{"formula": "amorphous InGaZnO4 (cooled at 270 K/ps)", "case": "O atom (bonded to 2 In and 1 Zn; 2.84 Å from the defect) at an O vacancy (charge 0; the missing O was bonded to 2 In and 1 Ga; nearest metals Ga at 1.7 Å, In at 2.0 Å, In at 2.5 Å, Zn at 2.9 Å and In at 3.0 Å)", "xc": "DFT (r2SCAN)", "remark": "such values missed their lab check; a learned potential made the glass", "¹⁷O quadrupolar coupling constant C_Q [MHz]": 4.89, "quadrupole asymmetry parameter η": 0.70}
{"formula": "amorphous SiO₂ with 4.1 OH/nm²", "case": "reaction OctSH → C8H17S* + H* (by S-H scission, opening one of the surface's Si-O bonds; OctSH = 1-octanethiol), 2.90 nm² surface unit cell", "xc": "HSE06-D3(BJ)//r2SCAN+rVV10", "remark": "r2SCAN+rVV10 missed its lab check on barriers; a lower path may exist; one patch of a glass that a learned potential made; the slab has a lower form", "transition-state energy relative to the adsorbed state [eV]": 1.91, "transition-state energy relative to the separated reactants [eV]": 0.73}
{"formula": "surface reaction MoOCl₃(ads) + Al(ads) → MoOCl₂(ads) + AlCl(ads) on Mo(110)", "xc": "harmonic transition-state theory on rev-vdW-DF2", "remark": "this method missed its lab check on barriers; the saddle is mainly another motion than the bond's breaking; further bonds break past the saddle", "log10(kf/s⁻¹) at 200 °C, per site at unit coverages": 7.9, "log10(kf/s⁻¹) at 300 °C, per site at unit coverages": 8.8, "log10(kf/s⁻¹) at 400 °C, per site at unit coverages": 9.4, "log10 of the site-normalized backward rate constant in s⁻¹ at unit coverages, 300 °C": 7.8}
{"formula": "scission of surface-bound RuCl₂(CO)₂ into surface-bound RuCl₂(CO) and CO on Ru(0001) predosed with I to 4.9 atoms/nm²", "case": "1.02 nm² surface supercell", "xc": "RPBE//rev-vdW-DF2", "remark": "this method puts whole depositions too far uphill", "energy of reaction with all species adsorbed separately [eV]": -1.09}
{"formula": "a-HfO₂ with an areal fluorine density of 6.7×10¹⁴ cm⁻²", "case": "reaction Hf(hfac)2* + F* + Hhfac(g) → Hf(hfac)3* + HF(g) at a top Hf atom (originally bonded to 5 F and 1 O), surface unit cell of 1.19 nm²", "xc": "HSE06-D3(BJ)//r2SCAN+rVV10", "remark": "not checked against measurements; a state may be metastable; crowded by its periodic images; one patch of a glass that a learned potential made; the surface is metastable, as it has a lower form", "reaction energy ΔE for taking up the ligand [eV]": 0.05}
{"formula": "loss of one H atom from adsorbed CH₃CHNCH₃ to the Al/Ni-terminated NiAl(110) surface, leaving CH₃CNCH₃* and H*", "xc": "harmonic transition-state theory on r2SCAN+rVV10//rev-vdW-DF2", "remark": "the same calculation in rev-vdW-DF2 missed its lab check on barriers", "log10 k_fwd (s⁻¹) at 200 °C": 9.3, "log10 k_fwd (s⁻¹) at 300 °C": 9.6, "log10 k_fwd (s⁻¹) at 400 °C": 9.8, "log10 of the site-normalized backward rate constant in s⁻¹ at unit coverages, 300 °C": 6.7, "log10 of the reaction probability per gas-surface collision at 300 °C": 0.0}
{"formula": "a-Si₃N₄ with 4.3 NH₂/nm² and 4.3 NH/nm²", "case": "reaction N-H* + Si2Cl6 → N-SiCl3* + SiHCl3, 1.16 nm² surface unit cell", "xc": "rev-vdW-DF2//r2SCAN+rVV10", "remark": "r2SCAN+rVV10 missed its lab check on barriers; a higher saddle may lie on the way; includes a surface proton's move; its edge-sharing tetrahedra may be unusually reactive; one patch of a glass that a learned potential made; the slab has a lower form", "transition-state energy relative to the adsorbed state [eV]": 0.72}
{"formula": "monoclinic Ga₂O₃", "case": "point defect Y_Ga, neutral defects on octahedrally coordinated Ga sites at 1×10²⁰ cm⁻³", "xc": "r2SCAN + T-matrix and Boltzmann transport", "remark": "this method missed its lab check", "mean phonon scattering rate at 1.5 THz due solely to defect-induced IFC changes [ns⁻¹]": 2.1, "mean phonon scattering rate at 2 THz due solely to defect-induced IFC changes [ns⁻¹]": 12, "mean phonon scattering rate at 3 THz due solely to defect-induced IFC changes [ns⁻¹]": 74, "mean phonon scattering rate at 4 THz due solely to defect-induced IFC changes [ns⁻¹]": 63, "mean phonon scattering rate at 6 THz due solely to defect-induced IFC changes [ns⁻¹]": 45}
{"formula": "gas-phase reaction CH3I → CH2I + H", "xc": "a collision-limit estimate on PBE0-D3(BJ)", "remark": "not checked against measurements", "common logarithm of an upper bound on the high-pressure-limit rate constant in s⁻¹ at 200 °C": -27.7, "common logarithm of an upper bound on the high-pressure-limit rate constant in s⁻¹ at 300 °C": -19.8, "common logarithm of an upper bound on the high-pressure-limit rate constant in s⁻¹ at 400 °C": -14.2}
{"formula": "cubic diamond (C)", "case": "point defect K_C, under the most favourable growth conditions for the dopant, Δμ_K = -0.47 eV and Δμ_C = 0.12 eV relative to the elemental phases", "xc": "r2SCAN with HSE06 band edges", "remark": "not converged with the cell's size; not checked against measurements", "formation energy at the VBM for charge state +1 [eV]": 17.82, "formation energy at the VBM for charge state 0 [eV]": 20.09, "formation energy at the VBM for charge state -1 [eV]": 23.34, "formation energy at the VBM for charge state -2 [eV]": 27.72, "formation energy ΔEf with the Fermi level at the center of the bandgap [eV]": 20.09}
{"formula": "gaseous SiH3(SH)", "case": "name: (sulfanyl)silane", "xc": "PBE0-D3(BJ)//ωB97X-D3(BJ)", "remark": "not checked against measurements; the ion is at best metastable", "EA_ad [eV]": -0.40, "anion vertical detachment energy [eV]": 1.22}
{"formula": "reaction W((CH3)3CN)2(N(CH3)2)2* → W(CH3C(CH2)(CH3)N)((CH3)3CN)(N(CH3)2)2* + H* on Si-terminated tetragonal WSi2(112)", "xc": "r2SCAN+rVV10//rev-vdW-DF2", "remark": "the same calculation in rev-vdW-DF2 missed its lab check", "barrier height from the adsorbed reactant to the transition state [eV]": 1.60, "Ea,app (from the gas-phase reactant) [eV]": -1.62}
{"formula": "non-crystalline Ga-Zn oxide of metal composition Ga:Zn = 5:1", "case": "Ga atom (neighbours O at 1.82, 1.84, 1.85 and 1.88 Å; nearest metal Ga at 3.05 Å; 4.55 Å from the defect) at an O vacancy (charge +1; the missing O was bonded to 2 Ga and 1 Zn; nearest metals Ga at 1.5 Å, Zn at 2.3 Å, Ga at 2.4 Å, Ga at 3.0 Å and Zn at 3.5 Å)", "xc": "HSE06 on r2SCAN geometries", "remark": "a learned potential made the glass; this form is never the stable one in HSE06", "s-orbital spin population in the atom's PAW sphere [electrons]": 0.003, "p-orbital spin population in the atom's PAW sphere [electrons]": 0.004, "d-orbital spin population in the atom's PAW sphere [electrons]": 0.001}
{"formula": "Ru5/W(110)", "case": "unreacted adsorbed state", "xc": "r2SCAN+rVV10", "remark": "this method missed its lab check", "energy of the heaped or upright form less the flat-lying form [eV]": 2.70}
{"formula": "Cl-terminated Si(001)-(2×1)", "case": "reaction GeH2(g) + Cl* → GeH2Cl* (insertion in a surface bond) at a surface Ge atom next to Ge, surface cell area 2.36 nm²", "xc": "transition-state theory on ωB97M-V//r2SCAN+rVV10", "remark": "not checked against measurements; a barrierless path may exist", "log10 of the number of barrier crossings per second per free site from the gas at 1 Torr, 400 °C": 3.3, "log10 of the number of barrier crossings per second per free site from the gas at 1 Torr, 600 °C": 2.9, "log10 of the number of barrier crossings per second per free site from the gas at 1 Torr, 800 °C": 2.7, "log10 of the number of barrier crossings per second per free site from the gas at 1 Torr, 1000 °C": 2.6, "lg(k/s⁻¹), adsorbed state → TS, at 400 °C": 11.5, "lg(k/s⁻¹), adsorbed state → TS, at 600 °C": 11.7}
{"formula": "Al₂O₃", "sg": "R3̄c, rhombohedral", "case": "corundum lattice, loaded perpendicular to (112̄0) at constant lateral cell dimensions", "xc": "DFT (r2SCAN)", "remark": "past the first instability in r2SCAN", "minimum eigenvalue of the acoustic tensor at 15% tensile strain [GPa]": -361.6}
{"formula": "O vacancy in a sandwich of amorphous Al₂O₃ between TaN(001) electrodes", "case": "d = 1.9 Å from the electrode's outermost plane, interface 1, 2 Al + 1 Ta coordination, 8.0×10¹³ cm^-2", "xc": "DFT (r2SCAN)", "remark": "one site in one model", "shortest distance d(Al–Ta) across the vacancy site [Å]": 2.89}
{"formula": "elementary step SiHOC(CH₃)(CHC(CH₃)(O))* → SiOC(CH₃)(CHC(CH₃)(O))* + H* over the Ir(111) slab", "xc": "r2SCAN+rVV10//rev-vdW-DF2", "remark": "not checked against measurements", "energy of reaction with all species adsorbed separately [eV]": -0.08}
{"formula": "TiB₂", "sg": "P6/mmm, hexagonal", "case": "point defect Co_B, element-rich limits at μi = μi(pure element) or where a vacancy formation energy reaches zero, other compounds neglected", "xc": "RPBE on r2SCAN geometries", "remark": "not checked against measurements; may not be converged with the cell's size", "Co impurity formation energy in the Ti-rich limit, referenced to bulk Co [eV]": 2.12, "Co impurity formation energy in the B-rich limit, referenced to bulk Co [eV]": 3.68}